## ZrIn3Sc3Se8 (R-3m), niobium atom occupying a zirconium lattice site
r2SCAN+rVV10 with HSE06 band edges results
remark: further charges may be stable
unpaired electron number in the q = -1 state: 2
unpaired electron number in the q = -2 state: 3

## In3PO4 (P63), interstitial O
r2SCAN with HSE06 band edges results
remark: further charges may be stable
unpaired electron number in the q = 0 state: 0.00
unpaired electron number in the q = -1 state: 1
unpaired electron number in the q = -2 state: 0.00

## GaCa6N5 (P63/mcm), lithium atom occupying a calcium lattice site
r2SCAN with HSE06 band edges results
unpaired electron number in the q = 0 state: 1
unpaired electron number in the q = -1 state: 0.00

## kawazulite (Bi2Te2Se), manganese atom occupying a bismuth lattice site
r2SCAN+rVV10 with HSE06 band edges results
unpaired electron number in the q = +1 state: 3
unpaired electron number in the q = 0 state: 4
unpaired electron number in the q = -1 state: 5

## h-BN (P63/mmc), fluorine interstitial defect
r2SCAN+rVV10 with HSE06 band edges results
remark: further charges may be stable
unpaired electron number in the q = 0 state: 1
unpaired electron number in the q = -1 state: 0.00

## Sr2GeO4 (Fddd), germanium vacancy
r2SCAN with HSE06 band edges results
remark: further charges may be stable
unpaired electron number in the q = +3 state: 1
unpaired electron number in the q = +2 state: 0.00
unpaired electron number in the q = +1 state: 1
unpaired electron number in the q = 0 state: 0.00
unpaired electron number in the q = -2 state: 0.00
unpaired electron number in the q = -3 state: 1

## PtSi3P2 (P1), oxygen atom occupying a phosphorus lattice site, site 1a at 0.94 0.56 0.6
r2SCAN with HSE06 band edges results
unpaired electron number in the q = +1 state: 0.00
unpaired electron number in the q = 0 state: 1
unpaired electron number in the q = -1 state: 0.00

## Hf3TiO8 (I-42m), interstitial O
r2SCAN with HSE06 band edges results
unpaired electron number in the q = +3 state: 1
unpaired electron number in the q = +2 state: 0.00
unpaired electron number in the q = 0 state: 0.00
unpaired electron number in the q = -2 state: 0.00

## pyrite-type MgO2, fluorine atom occupying an oxygen lattice site
r2SCAN with HSE06 band edges results
remark: further charges may be stable
unpaired electron number in the q = 0 state: 1
unpaired electron number in the q = -1 state: 0.00

## Cu2TiTe3 (C2/m), Eu on Cu's site, site 4i at 0.29 0 0.57
r2SCAN with HSE06 band edges results
remark: further charges may be stable
unpaired electron number in the q = +1 state: 7
unpaired electron number in the q = 0 state: 8

## ferroelectric orthorhombic ZrO2, indium atom occupying a zirconium lattice site
r2SCAN with HSE06 band edges results
remark: further charges may be stable
unpaired electron number in the q = +1 state: 0.00
unpaired electron number in the q = 0 state: 1
unpaired electron number in the q = -1 state: 0.00

## GeIrSe (P21), oxygen atom occupying a selenium lattice site, site 2a at 0.34 0.26 0.94
r2SCAN with HSE06 band edges results
unpaired electron number in the q = 0 state: 0.00
unpaired electron number in the q = -1 state: 1
unpaired electron number in the q = -2 state: 0.00

## spinel ZnGa2O4 (Fd-3m), Mg on Ga's site
r2SCAN with HSE06 band edges results
remark: further charges may be stable
unpaired electron number in the q = 0 state: 1
unpaired electron number in the q = -1 state: 0.00

## beta-Ca2SiO4 (P21/c), Al on Si's site
r2SCAN with HSE06 band edges results
unpaired electron number in the q = 0 state: 1
unpaired electron number in the q = -1 state: 0.00

## W3Se4S2 (P-6m2), sulfur vacancy
r2SCAN+rVV10 with HSE06 band edges results
remark: further charges may be stable; The perfect crystal gains by a distortion that a defect or a carrier set off in another calculation, so it is probably unstable at 0 K, and these numbers are for the undistorted form
unpaired electron number in the q = 0 state: 0.00
unpaired electron number in the q = -1 state: 1

## Y7LaO12 (C2/c), antisite lanthanum on the yttrium sublattice, site 8f at 0.22 0.25 0.72
r2SCAN with HSE06 band edges results
unpaired electron number in the q = 0 state: 0.00
unpaired electron number in the q = -1 state: 1

## CsSbH2Cl8 (P-1), chlorine vacancy, site 2i at 0.45 0.22 0.11
r2SCAN+rVV10 with HSE06 band edges results
unpaired electron number in the q = +1 state: 0.00
unpaired electron number in the q = 0 state: 1
unpaired electron number in the q = -1 state: 0.00

## K4GeSe4 (P-43n), aluminum atom occupying a germanium lattice site, site 6c at 0.25 0.5 0
r2SCAN+rVV10 with HSE06 band edges results
unpaired electron number in the q = +1 state: 0.00
unpaired electron number in the q = 0 state: 1
unpaired electron number in the q = -1 state: 0.00

## BeHgSe2 (Pna21), lanthanum atom occupying a mercury lattice site
r2SCAN with HSE06 band edges results
unpaired electron number in the q = +1 state: 0.00
unpaired electron number in the q = 0 state: 1
unpaired electron number in the q = -1 state: 0.00

## NbBiO4 (P-1), niobium self-interstitial
r2SCAN with HSE06 band edges results
remark: further charges may be stable
unpaired electron number in the q = +5 state: 0.00
unpaired electron number in the q = +4 state: 1
unpaired electron number in the q = +3 state: 0.00
unpaired electron number in the q = 0 state: 1
unpaired electron number in the q = -1 state: 0.00

## In2CaS4 (Cccm), tin atom occupying an indium lattice site
r2SCAN with HSE06 band edges results
unpaired electron number in the q = +1 state: 0.00
unpaired electron number in the q = 0 state: 1
unpaired electron number in the q = -1 state: 0.00

## MgSrB2O5 (P21/c), nitrogen atom occupying an oxygen lattice site, site 4e at 0.28 0.08 0.55
r2SCAN with HSE06 band edges results
unpaired electron number in the q = +1 state: 0.00
unpaired electron number in the q = 0 state: 1
unpaired electron number in the q = -1 state: 0.00

## 2H-MoS2 (P63/mmc), P on Mo's site
r2SCAN+rVV10 with HSE06 band edges results
unpaired electron number in the q = 0 state: 1
unpaired electron number in the q = -1 state: 0.00

## MoSr3O6 (P21/c), oxygen vacancy, site 4e at 0.18 0.05 0.28
r2SCAN with HSE06 band edges results
remark: further charges may be stable; From another starting structure this defect rearranged the whole cell, so a lower form exists, its energies are upper limits, and its levels may be wrong
unpaired electron number in the q = +2 state: 0.00
unpaired electron number in the q = +1 state: 1